boron and gadolinium co-doped AlN, rocksalt phase, at 8.33% and 8.33% of the cation sites, respectively (zero pressure, one Al40B4Gd4N48 SQS) was studied in r2SCAN+rVV10 (remark: not checked against measurements), where its a-axis lattice constant equals 4.170 Å.

Within PBEsol, wurtzite-structure ZnO with 25% of its cation sites occupied by Co (zero pressure, one Zn36Co12O48 SQS) (remark: not checked against measurements; an electronic state is unsure) is found to have an a-axis lattice constant of 3.219 Å and a c-axis lattice parameter of 5.207 Å.

Within r2SCAN, zinc blende GaN with Be on 16.7% of the cation sites and Zr on 16.7% of the cation sites (stress-free, one quasi-random Ga32Be8Zr8N48 cell) (remark: not checked against measurements) is found to have an a-axis lattice constant of 4.501 Å.

Within r2SCAN+rVV10, layered hexagonal (held flat) GaN with Ca on 4.17% of the cation sites and Ge on 4.17% of the cation sites (stress-free, one quasi-random Ga44Ca2Ge2N48 cell) (remark: not checked against measurements) is found to have an a-axis lattice constant of 3.332 Å and a c-axis lattice parameter of 4.674 Å.

gallium-doped zinc blende ZnO, 4.17% of cation sites, with vacancy compensation on 2.08% of cation sites (zero pressure, one Zn45Ga2O48 SQS) was studied in PBEsol, where its a-axis lattice constant equals 4.546 Å.

K-substituted polar orthorhombic Hf0.5Zr0.5O2 with K on 6.25% of cation sites and 4.69% of the O sites vacant to compensate it (zero pressure, one Hf15Zr15K2O61 SQS) was studied in r2SCAN (remark: not checked against measurements; a more distorted form of the stress-free polar phase is lower), where its a-axis lattice constant equals 5.283 Å, its b lattice parameter equals 5.040 Å and its c-axis lattice parameter equals 5.135 Å.

Within PBEsol, zinc blende Zn0.67Mg0.33O with Li on 4.17% of the cation sites and compensating vacancies on 2.08% of the O sites (stress-free, one quasi-random Zn30Mg16Li2O47 cell) (remark: not checked against measurements) is found to have an a-axis lattice constant of 4.558 Å.

layered hexagonal phase of AlN containing magnesium at 8.33% and silicon at 8.33% of the cation sites, constrained to stay flat (film constrained in plane to the (0001) net of the wurtzite phase, equibiaxial strain -3%, alloy modeled by one Al40Mg4Si4N48 SQS) was studied in r2SCAN+rVV10 (remark: not checked against measurements), where its a-axis lattice constant equals 3.016 Å and its c-axis lattice parameter equals 4.691 Å.

16-formula-unit rock-salt MgO supercell with 1 B_Mg and 1 N_O (most favorable arrangement found, cell and ions relaxed, space group Cm (No. 8), referred to pseudo-cubic axes a ≤ b ≤ c) was studied in r2SCAN+rVV10 (remark: not checked against measurements), where its a-axis lattice constant equals 4.190 Å, its b-axis lattice constant equals 4.206 Å, its c-axis lattice constant equals 4.206 Å, its unit-cell volume per formula unit (V/Z) equals 18.53 Å3 and its largest cell-angle deviation Δθ_max from 90° equals 0.6 °.